Simulation summary

formula & symmetry & case & functional & surface energy [J/m^2] \\
\hline
HgTl & Pm-3m & (110) surface, 10.6 Å film & vdW-DF & 0.35 \\